Calculated properties

Within r2SCAN on HSE06 geometries, the Au–C complex (Au_{Si}–C_{Si}) in Si (q = 0, S = 1/2, approximate Cs symmetry) is found to have a total gold spin population of 0.17 electrons, a total carbon spin population of 0.01 electrons and a total silicon spin population of 0.82 electrons.